First-principles data

monoclinic molybdenum ditelluride, Cu in dilute solid solution | r2SCAN+rVV10 (remark: it replaces Mo; with a chemical potential of -0.87 eV for the replaced atom) | dissolution energy from the elemental solute: 1.16 eV